Compound & Space group & Case & Functional & Remark & Result \\
\hline
Cu(CH3NC(CH3)NCH2) moiety bound to the (111) face of elemental copper & - & - & rev-vdW-DF2 & this method missed its lab check & formation energy (against Cu(s), CH4(g), NH3(g) and H2(g)) 5.31 eV \\
HfO2(001) (monoclinic, clean surface) & - & surface Hf atom (bonded to 6 O, and to Cl of the adsorbate; 1.1 Å below the adsorbate-free surface's top heavy atom) beside reacted TiCl4 (split into Cl3Ti (on Hf and O) and Cl (on Hf)), θ = 0.95 nm⁻² & r2SCAN ΔSCF on r2SCAN+rVV10 geometries & its lab check passed, but had no case like this; the surface is metastable, as it has a lower form; other products may be lower; less sure for a transition metal in a compound & core-level Hf 4f7/2 binding-energy shift (relative to the substrate's own line) -0.14 eV; initial-state part of the Hf 4f7/2 shift (relative to the substrate's own line) -0.22 eV; final-state (screening) part of the Hf 4f7/2 shift (relative to the substrate's own line) 0.08 eV \\
wurtzite AlN with 8.33% La on the cation sublattice & - & (0001) film, equibiaxial strain -2%, one SQS realization, cell contents Al44La4N48 & r2SCAN+rVV10 & - & mean Born effective charge of Al (perpendicular to c) 2.57 e; mean Born effective charge of Al (along c) 2.71 e; mean Born effective charge of La (perpendicular to c) 3.84 e; mean Born effective charge of La (along c) 3.93 e; mean Born effective charge of N (perpendicular to c) -2.67 e; mean Born effective charge of N (along c) -2.81 e \\
the reaction CH2CNC* + O* → CHCNC* + OH* on Ru(10-15) & - & - & RPBE//rev-vdW-DF2 & not checked against measurements & reaction energy (each species adsorbed separately) 0.59 eV \\
the reaction Cu(dmap)2* → Cu(CH3N(CH3)CH2CH(CH2)O)(dmap)* + H* on Al-terminated θ-CuAl2(001) precovered with 21.9 Cu per nm² & - & 1.83 nm² cell, dmap: 1-dimethylamino-2-propoxide & RPBE//rev-vdW-DF2 & the layer has a lower arrangement that the search missed; the barrier may be far too high, as the path may not begin at the reactant's lowest pose; the surface itself rearranges; the layer rearranges into a lower form than its reference; the layer is metastable; it binds differently on the clean surface & energy of the transition state less that on the clean surface, both relative to the gas 0.94 eV \\
WC & P-6m2 & WC-type crystal, [1-100] shear loading on (0001), cell otherwise free to relax & DFT (r2SCAN) & - & strain normal to the plane (at 15.6% shear strain) 0.8 %; strain normal to the plane (at 17.5% shear strain) 1.0 %; strain normal to the plane (at 21% shear strain) 1.2 % \\
am-InGaZnO4 with a surface OH concentration of 6.9 per nm² & - & C atom (bonded to 3 H and N; one of 8 alike) of intact adsorbed Hf(NMe2)4, θ = 0.86 nm⁻² & r2SCAN on r2SCAN+rVV10 geometries & one small patch, and a learned potential made the glass; the surface is metastable, as it has a lower form & Bader charge of C (ground state) 0.40 e; Bader charge of C (with the core hole, counting its charge) -0.75 e; adsorbate's gain of Bader electrons with the core hole (which overstates the charge transfer) 0.14; range of the initial-state C 1s shifts over the like atoms (highest less lowest) 0.65 eV \\
the gas-phase reaction Ge2H6 + HF → GeH3F + GeH4 & - & - & transition-state theory on ωB97M(2)//PBE0-D3(BJ) & not checked against measurements; the barrier from the reactants' complex may be much higher & log10 of the rate per molecule in s⁻¹ under 100 Pa of the co-reactant (200 °C) -16.6; log10 of the rate per molecule in s⁻¹ under 100 Pa of the co-reactant (300 °C) -13.0; log10 of the rate per molecule in s⁻¹ under 100 Pa of the co-reactant (400 °C) -10.4 \\
surface reaction Al(CH3)* + H* = Al* + CH4* on the Al/Co-terminated (110) facet of CoAl & - & - & harmonic transition-state theory on RPBE//rev-vdW-DF2 & a lower path, on which other bonds change too, may exist & log10 of the forward rate constant in s⁻¹ (200 °C, per site at unit coverages) -10.1; log10 of the forward rate constant in s⁻¹ (300 °C, per site at unit coverages) -6.2; log10 of the forward rate constant in s⁻¹ (400 °C, per site at unit coverages) -3.4; log10 of the backward rate constant in s⁻¹ (300 °C, per site at unit coverages) 1.5 \\
carbon–osmium neutral-atom pair in isolation & - & lowest unrestricted SCF solution located & scalar-relativistic r2SCAN & - & expectation value of S² (0.2 Å apart) 0.00; expectation value of S² (0.25 Å apart) 0.00; expectation value of S² (0.3 Å apart) 0.00; expectation value of S² (0.35 Å apart) 0.00; expectation value of S² (0.4 Å apart) 0.00; expectation value of S² (0.45 Å apart) 0.00 \\
gaseous MoCpMe2 & - & name: (cyclopentadienyl)dimethylmolybdenum & B2GP-PLYP-D3(BJ)//ωB97X-D3(BJ) & a ground state's spin is unsure & electronic energy of the doublet relative to the quartet 0.16 eV \\
wurtzite Al0.75Sc0.25N with Ga on 8.33% of the cation sites & - & (0001) film at +1% biaxial strain, one quasi-random Al32Sc12Ga4N48 cell, uniform polarization reversal through the layered hexagonal structure & r2SCAN+rVV10 & - & volume per cation site (at the transition state) 20.47 Å³; c/a ratio (at the transition state) 1.370; calculated band gap (at the transition state) 2.12 eV \\
gas-phase reaction Pb(NEt2)2 → Pb(NEt2) + NEt2 & - & - & ωB97M(2)//PBE0-D3(BJ) & not checked against measurements & bond dissociation enthalpy at 298 K 190.8 kJ/mol \\
h-BN-like Al0.67Sc0.33N with 12.5% La substitution on the cation sublattice, layers constrained to be planar & - & fully relaxed, single Al26Sc16La6N48 SQS & r2SCAN+rVV10 & - & mean Bader charge of Al 2.49 e; mean Bader charge of Sc 1.88 e; mean Bader charge of La 1.78 e; mean Bader charge of N -2.20 e \\
threefold-coordinated Si with two O and one Si neighbours and an unpaired dangling bond, near the SiO2/Si(110) interface & - & 1.4 Å into a-SiO2 from interface 1, EF = E_VBM(Si), H2 molecule reference & hybrid DFT (HSE06) & one site in one model; not checked against measurements & formation energy from the H-passivated site (charge +1) 0.93 eV; formation energy from the H-passivated site (charge 0) 1.54 eV; formation energy from the H-passivated site (charge -1) 3.08 eV \\
Hf–N bond cleavage in Hf(OH)3-NHHf(OH)3 (a cluster model of an oxidized hafnium nitride surface) by OH⁻ in aqueous solution & - & 3 additional explicit water molecules, 1 M etchant, hydrolysis & PBE0-D3(BJ)/SMD//B3LYP-D4 & this method missed its lab check; includes the metal's uptake of water; the metal may hold too few waters; forms with a further bridge, which can be much lower, were left out & Gibbs energy of the reactant complex relative to the separated reactants (25 °C) -151.7 kJ/mol; Gibbs energy of the transition state relative to the separated reactants (Hf-N breaks, 25 °C) -110.2 kJ/mol; Gibbs energy of the product complex relative to the separated reactants (25 °C) -180.4 kJ/mol \\
Rh & Fm-3m & under a constant hydrostatic tension of 2 GPa, in shear on (111) along [11-2], other stresses relaxed, stress and strain counted from the hydrostatic state & DFT (r2SCAN) & - & distance between the Rh-Rh neighbours that the load stretches most (at 0% shear strain) 2.694 Å; distance between the Rh-Rh neighbours that the load stretches most (at 1.4% shear strain) 2.711 Å; distance between the Rh-Rh neighbours that the load stretches most (at 3.5% shear strain) 2.737 Å; distance between the Rh-Rh neighbours that the load stretches most (at 7% shear strain) 2.785 Å; distance between the Rh-Rh neighbours that the load stretches most (at 10.5% shear strain) 2.838 Å; distance between the Rh-Rh neighbours that the load stretches most (at 12.2% shear strain) 2.867 Å \\
model 2 of an O vacancy with added 2 H near the a-SiO2/a-InGaZnO4 interface & - & in the amorphous SiO2, 1.8 Å away from interface 2 & HISS & one site in one model; the passivant doesn't stay bonded at the defect; its depth differs with its charge; the same calculation in HSE06 missed its lab check & transition level above valence band of amorphous InGaZnO4 (+4/+2) 2.83 eV \\
a 4-atom Cu cluster on Pt(111) & - & lowest flat-lying form & r2SCAN+rVV10 & the program warned about an electronic state & shortest Cu-Cu distance within the cluster 2.46 Å; shortest distance to a surface Pt atom 2.48 Å; net Bader charge on the cluster 0.98 e; net Hirshfeld spin moment on the cluster 0.0 μB; adhesion energy against the free cluster frozen in this shape (positive if bound) 9.38 eV \\
4H-SiC & - & N substituting for C (N_C), 4H, hexagonal carbon site, +1 charge state, defect density 1e20 cm⁻³, electron-phonon scattering neglected & PBEsol (partly with r2SCAN force constants) + T-matrix and Boltzmann transport & the same calculation in r2SCAN missed its lab check on dopants that give free carriers & mean phonon-defect scattering rate from the mass change alone (2 THz) 0.00041 ns⁻¹; mean phonon-defect scattering rate from the mass change alone (3 THz) 0.0021 ns⁻¹; mean phonon-defect scattering rate from the mass change alone (4 THz) 0.0068 ns⁻¹; mean phonon-defect scattering rate from the mass change alone (6 THz) 0.039 ns⁻¹; mean phonon-defect scattering rate from the mass change alone (8 THz) 0.22 ns⁻¹; mean phonon-defect scattering rate from the mass change alone (12 THz) 0.19 ns⁻¹ \\
WSe2 (2H, freestanding monolayer, 2% biaxial compression) with N in place of one Se atom & - & - & rev-vdW-DF2 & a lower bound, as the guest's own compounds aren't counted; not checked against measurements & formation energy when neutral (W-rich, with N from N2 gas) 0.12 eV; formation energy when neutral (Se-rich, with N from N2 gas) 0.84 eV \\
gaseous SiMe2(NEt2) & - & name: (diethylamido)dimethylsilicon & binary-encounter-Bethe (BEB) theory on Hartree-Fock orbitals with an ωB97M-V threshold & not checked against measurements & peak total electron-impact ionization cross section 22.1 Å²; electron energy at the peak of the ionization cross section 72 eV \\
polar orthorhombic (Pca21) Hf0.5Zr0.5O2 with La on 6.25% of the cation sites and compensating vacancies on 1.56% of the O sites & - & (001) film at -2% biaxial strain, one quasi-random Hf15Zr15La2O63 cell, single domain, axis 1 the long one and 3 along the polarization as counted from fluorite & r2SCAN+rVV10 & functionals disagree widely & clamped-ion piezoelectric constant e33 0.62 C/m²; internal-strain part of the piezoelectric constant e33 -0.62 C/m² \\
near-interfacial V_O in an amorphous HfO2/In3GaZn2O8 bilayer, both layers amorphous & - & a-HfO2 side, 2.0 Å from interface 1, local coordination 2 Hf + 1 Zn & HISS & one site in one model; a metastable level in HSE06; the carrier is trapped on other atoms nearby; not converged with the cell's size; the same calculation in HSE06 missed its lab check & transition level above valence band of amorphous In3GaZn2O8 (+1/0) 2.82 eV \\
the gas-phase reaction Al(C2H5)Cl2 → Al(C2H5)Cl + Cl & - & - & r2SCAN+rVV10//PBE0-D3(BJ) & not checked against measurements & reaction enthalpy at 298 K 488.6 kJ/mol \\
aqueous conversion of [La(C2H4O7P2)(H2O)5]⁻ (square antiprismatic, singlet, ligand bound by 3 phosphoryl O, protonated at alcohol O) to [La(C2H4O7P2)(H2O)4]⁻ (capped trigonal prismatic, singlet, ligand bound by 3 phosphoryl O, protonated at alcohol O) & - & balanced by liquid water; ligand, in any protonation state: 1-hydroxyethane-1,1-diphosphonate & ωB97M-V/SMD//B3LYP-D4 with 12 explicit outer waters and a learned potential's vibrations & not checked against measurements; unsure by about 10 kJ/mol & standard Gibbs energy change at 25 °C 13.0 kJ/mol \\
bare Mo(110) slab & - & bis(ethylbenzene)molybdenum adsorbed on a full inhibitor layer of acetylacetone (enol) (bound by Hacac → C5H7O2* + ½ H2; 3.3 per nm²), less one molecule per cell,, 1.54 nm² supercell & transition-state theory on optB88-vdW//r2SCAN+rVV10 & not checked against measurements; with estimated vibrations & Arrhenius activation energy of molecular desorption (250 °C) 0.99 eV; log10 of the rate constant of molecular desorption in s⁻¹ (150 °C) 6.6; log10 of the rate constant of molecular desorption in s⁻¹ (250 °C) 8.9; log10 of the rate constant of molecular desorption in s⁻¹ (350 °C) 10.4 \\
gas-phase dissociation Ru(allyl)(CO)2⁻ → Ru(CO)2 + allyl⁻ & - & - & ωB97M-V//ωB97X-D3(BJ) & not checked against measurements & dissociation energy at 0 K 4.28 eV \\
aluminum–iron neutral-atom pair in isolation & - & ΔE = E_pair − ΣE_atom, lowest electronic state identified & scalar-relativistic LDA & not checked against measurements & interaction energy (0.45 Å apart) 919.9 eV; interaction energy (0.5 Å apart) 676.3 eV; interaction energy (0.6 Å apart) 391.3 eV; interaction energy (0.7 Å apart) 241.0 eV; interaction energy (0.8 Å apart) 147.6 eV; interaction energy (0.9 Å apart) 88.14 eV \\
the aqueous cleavage of the Si-C bond of Si(CH2SiH3)(OH)2-CH2SiH3 (a cluster model of SiC or SiCO) by OH⁻ & - & 3 further explicit waters, etchant at 1 mol/L, associative path & r2SCAN-D4/SMD//B3LYP-D4 & this method missed its lab check; the change with temperature is unreliable & log10 of the Eyring rate per bond in s⁻¹ (80 °C, 1 mol/L of etchant) -4.2 \\
wurtzite Al0.75Sc0.25N with Ge on 12.5% of the cation sites and compensating vacancies on 4.17% of the cation sites & - & stress-free, one quasi-random Al28Sc12Ge6N48 cell & r2SCAN+rVV10 & - & effective coordination number of Al 3.9; mean bond length of Al 1.893 Å; effective coordination number of Ge 3.9; mean bond length of Ge 1.875 Å; effective coordination number of Sc 4.1; mean bond length of Sc 2.088 Å \\
L12 Ag3In & - & - & hybrid DFT (HSE06) & not checked against measurements & ballistic conductance per area (across the (001) plane) 0.784 ×10¹⁵ S/m²; ballistic conductance per area (across the (110) plane) 0.839 ×10¹⁵ S/m²; ballistic conductance per area (across the (111) plane) 0.826 ×10¹⁵ S/m²; ballistic conductance per area (mean over all planes) 0.817 ×10¹⁵ S/m² \\